Calculated properties

β-Y2Si2O7 (C2/m), N on O's site, site 2c at 0 0 0.5, in the growth that favours it most | r2SCAN with HSE06 band edges | E_form (E_F at midgap): 1.71 eV